Computed values

Task: estimate the DFT (r2SCAN) result for LaFe2C2 (I4/mmm) (+4.5% biaxial strain in the (001) plane).
Answer: strain perpendicular to the (001) plane -4.351 %

Task: estimate the DFT (r2SCAN) result for P3Y2Zr (I4/mmm) (biaxial ε∥ = -0.5%, (001) plane).
Answer: strain perpendicular to the (001) plane 0.126 %

Task: estimate the hybrid DFT (HSE06) result for stannite Cu2ZnGeS4 (I-42m) (-1% biaxial strain in the (001) plane).
Answer: strain perpendicular to the (001) plane 1.174 %

Q: What does DFT (r2SCAN) give for CoLaP (I41md) (biaxial ε∥ = +0.8%, (001) plane)?
A: The strain perpendicular to the (001) plane is -0.742 %.

Q: What does DFT (r2SCAN) give for trirutile MgO6Ta2 (biaxial ε∥ = +3%, (001) plane)?
A: The strain perpendicular to the (001) plane is -1.564 %.

Q: What does DFT (r2SCAN) give for Cu2HgS4Sn (I-42m) (biaxial ε∥ = -0.75%, (001) plane)?
A: The strain perpendicular to the (001) plane is 1.025 %.

Task: estimate the DFT (r2SCAN) result for Al2GaInN4 (I-4) (biaxial ε∥ = +3%, (001) plane).
Answer: strain perpendicular to the (001) plane -3.634 %

Task: estimate the DFT (r2SCAN) result for Ga3P2Sb (I-4m2) (+0.8% biaxial strain in the (001) plane).
Answer: strain perpendicular to the (001) plane -0.689 %

Task: estimate the DFT (r2SCAN) result for OSb2Sr4 (I4mm) (biaxial ε∥ = +1.2%, (001) plane).
Answer: strain perpendicular to the (001) plane -1.041 %

Task: estimate the DFT (r2SCAN) result for NiAu3 (P4/mmm) (-3% biaxial strain in the (001) plane).
Answer: strain perpendicular to the (001) plane 5.676 %

Task: estimate the DFT (r2SCAN) result for BaO6Sb2 (P4/mmm) (biaxial ε∥ = -2%, (001) plane).
Answer: strain perpendicular to the (001) plane 1.506 %

Task: estimate the DFT (r2SCAN) result for Al2GeSe (I-42d) (biaxial ε∥ = +1%, (001) plane).
Answer: strain perpendicular to the (001) plane -0.923 %

Task: estimate the hybrid DFT (HSE06) result for I5In4Rb (I4/m) (biaxial ε∥ = +1.5%, (001) plane).
Answer: strain perpendicular to the (001) plane -0.354 %

Task: estimate the DFT-PBEsol result for Ba3S6Ti2 (I4/mmm) (biaxial ε∥ = +0.5%, (001) plane).
Answer: strain perpendicular to the (001) plane -0.300 %

Task: estimate the DFT (r2SCAN) result for Cs2F5Zn (P4/mmm) (biaxial ε∥ = -2%, (001) plane).
Answer: strain perpendicular to the (001) plane 1.509 %

Task: estimate the DFT (r2SCAN) result for TaMo4 (I4/m) (+1.2% biaxial strain in the (001) plane).
Answer: strain perpendicular to the (001) plane -0.770 %

Task: estimate the DFT (r2SCAN) result for Mg2O5Zn3 (I-4m2) (biaxial ε∥ = -1%, (001) plane).
Answer: strain perpendicular to the (001) plane 1.443 %

Q: What does DFT (r2SCAN) give for TiAl3-type Pd3V (biaxial ε∥ = +1%, (001) plane)?
A: The strain perpendicular to the (001) plane is -1.073 %.

Task: estimate the DFT (r2SCAN) result for CrIrTa2 (P4/mmm) (biaxial ε∥ = -3.6%, (001) plane).
Answer: strain perpendicular to the (001) plane 4.657 %

Task: estimate the DFT (r2SCAN) result for Mg4SeTe3 (I-42m) (+0.8% biaxial strain in the (001) plane).
Answer: strain perpendicular to the (001) plane -1.089 %

Q: What does DFT (r2SCAN) give for Mg2Si2Y (P4/mmm) (biaxial ε∥ = +0.8%, (001) plane)?
A: The strain perpendicular to the (001) plane is -0.228 %.

Q: What does DFT (r2SCAN) give for AsB4PSb2 (I-42m) (biaxial ε∥ = +3%, (001) plane)?
A: The strain perpendicular to the (001) plane is -1.536 %.

Task: estimate the DFT (r2SCAN) result for CGeSi2 (I-42d) (biaxial ε∥ = -1.5%, (001) plane).
Answer: strain perpendicular to the (001) plane 1.116 %

Q: What does DFT (r2SCAN) give for CuAl2-type NiTa2 (biaxial ε∥ = -1.5%, (001) plane)?
A: The strain perpendicular to the (001) plane is 1.037 %.

Task: estimate the DFT (r2SCAN) result for Al3AsP2 (I-4m2) (biaxial ε∥ = +1.5%, (001) plane).
Answer: strain perpendicular to the (001) plane -1.480 %

Q: What does DFT-PBEsol give for Si5C3Ge2 (I-4m2) (-0.8% biaxial strain in the (001) plane)?
A: The strain perpendicular to the (001) plane is 0.764 %.

Q: What does DFT (r2SCAN) give for chalcopyrite BCuSe2 (I-42d) (biaxial ε∥ = +1%, (001) plane)?
A: The strain perpendicular to the (001) plane is -1.078 %.

Q: What does DFT (r2SCAN) give for GeSi7 (P-4m2) (+3% biaxial strain in the (001) plane)?
A: The strain perpendicular to the (001) plane is -2.211 %.

Q: What does DFT (r2SCAN) give for CdMgTe2 (P-4m2) (biaxial ε∥ = +1.5%, (001) plane)?
A: The strain perpendicular to the (001) plane is -2.071 %.

Q: What does DFT (r2SCAN) give for Al4GaN2P3 (I-4m2) (biaxial ε∥ = -1.6%, (001) plane)?
A: The strain perpendicular to the (001) plane is 1.879 %.

Task: estimate the DFT (r2SCAN) result for BaCu3O5Sr (Amm2) (biaxial ε∥ = -3%, (001) plane).
Answer: strain perpendicular to the (001) plane 7.497 %

Task: estimate the DFT (r2SCAN) result for CaCuPtSi2 (I-4m2) (biaxial ε∥ = -1.2%, (001) plane).
Answer: strain perpendicular to the (001) plane 1.084 %